crystal, case, functional, remark, result
"hydroxylated ZrO₂(1̄11) of the monoclinic phase, with 4.5 bridging OH groups per nm²", "reaction O-H* + (O)2Zr(NEtMe)2* → (O)3Zr(NEtMe)* + HNEtMe (later ligand exchange; following O-H* + Zr(NEtMe)4 → O-Zr(NEtMe)3* + HNEtMe and then O-H* + O-Zr(NEtMe)3* → (O)2Zr(NEtMe)2* + HNEtMe; the grafted Zr is bonded to four O of the surface), simulation cell of area 1.33 nm²", rev-vdW-DF2//r²SCAN+rVV10, r2SCAN+rVV10 missed its lab check on barriers; may be largely strain, "activation barrier from an intermediate 0.63 eV; activation barrier for the reverse reaction, starting from the adsorbed products 0.47 eV"
H-Ge(110) surface with each top Ge atom singly terminated, "etch step (*Ge)(*GeH)2GeH + I(g) → (*Ge)(*GeH)2Ge• + HI(g) (I• taking H), in-plane cell area of 1.36 nm²", HSE06-D3(BJ)//r²SCAN+rVV10 with a CCSD(T) cluster correction, this method missed its lab check on barriers; a barrierless path may exist; a lower path may exist; no saddle was found; semilocal DFT tends to lower or remove radicals' barriers, activation energy from the adsorbed state 0.31 eV
α-cristobalite SiO₂(101) slab with a surface concentration of 4.9 F atoms per nm², "ligand transfer F* + HCOOH → HCOO* + HF, which hands HCOO to a top Si atom (originally bonded to 3 O and 1 F), cell area 1.63 nm²", r²SCAN+rVV10, this method missed its lab check on barriers, activation energy from the adsorbed state 0.84 eV; energy of the TS referenced to the separated reactants 0.39 eV; reverse activation barrier relative to the adsorbed products 0.33 eV; overall activation barrier including product desorption (maximum energy increase from any state to a subsequent one) 1.02 eV
"otherwise H-covered GaN(0001), strained by +3.0% in its plane", "reaction NH3(g) + CH3* → NH2* + CH4(g) (exchange with a surface group; the molecule's H atom bonds to the surface group's C atom, and the rest of the molecule stays on the surface) at a surface Ga atom, H on three top atoms in four, a neighbouring Ga bears H, 1.11 nm² cell", r²SCAN+rVV10, not checked against measurements, "activation energy from the adsorbed state 1.49 eV; apparent barrier referenced to separated reactants -0.43 eV; Ea,rev (from adsorbed products) 0.26 eV"
a-Zn₂SiO₄, "reaction Si-O + NH3 → Si-NH2 + H-O of one molecule with one Si-O bond, for cleavage of one typical Si–O bond of length 1.63 Å, Si center bound to 4 O, departing O bound to 1 Si and 2 Zn, angles at O of 124° and 129° to the bond", PBE0-D3(BJ) on r²SCAN+rVV10 geometries, "barely checked against measurements; a learned potential made the glass; other bonds change too; probably about 0.2 eV too low, to judge by coupled cluster on molecules; the search is unsure in glasses with a metal; includes the molecule's move from another atom, where it may react more easily; the attacked bond doesn't fully break", E_act with respect to the molecule's most favorable state next to the bond 1.66 eV
"amorphous Si2N2O with 1.7 NH2, 3.4 OH and 3.4 NH per nm²", "etch step (*O)Si(OH)3 + H2O(g) → *OH + Si(OH)4(g) (H2O breaking the last Si-O back bond, with a neighbouring group of the surface as the proton's relay; once the site has reacted with 2 H2O), at the Si that starts bonded to O at 1.62, O at 1.62, O at 1.63 and O at 1.63 Å, whose 1.62 Å bond breaks, 1.18 nm² cell", HSE06-D3(BJ)//r²SCAN+rVV10, "r2SCAN+rVV10 missed its lab check on barriers; its edge-sharing tetrahedra may be unusually reactive; one patch of a glass that a learned potential made; one site of one small amorphous model; the surface is metastable, as it has a lower form", "activation energy from the adsorbed state 1.47 eV; ΔE‡ measured from the separated reactants 0.98 eV; Ea,rev (from adsorbed products) 1.13 eV; overall Ea (max. rise from any state to a later one, incl. desorption) 1.54 eV"
β-phase Si₃N₄(0001) at coverages of 6.0 NH₂ nm⁻² and 6.0 NH nm⁻², "reaction N-H* + AlH3(NMe3) → N-AlH2(NMe3)* + H2 (first ligand exchange), simulation cell of area 1.50 nm²", HSE06-D3(BJ)//r²SCAN+rVV10 with a ωB97M-V cluster correction, r2SCAN+rVV10 missed its lab check on barriers, "activation energy from the adsorbed state 1.23 eV; E(TS) − E(separated reactants) 0.35 eV; activation barrier for the reverse reaction, starting from the adsorbed products 1.55 eV"
"GaAs (001) (clean, c(4x4) beta reconstruction)", "reaction Bi(CH3)3(g) → Bi(CH3)2* + CH3* (dissociative adsorption) at the two atoms of one dimer (bare As and bare As), dimer in the middle position of its block, in-plane cell area 1.28 nm²", rev-vdW-DF2//r²SCAN+rVV10, r2SCAN+rVV10 missed its lab check on barriers, "activation energy from the adsorbed state 1.80 eV; apparent barrier referenced to separated reactants 1.43 eV; Ea,rev 2.12 eV; energetic span of the reaction path (largest rise from any state to a later one) 1.80 eV"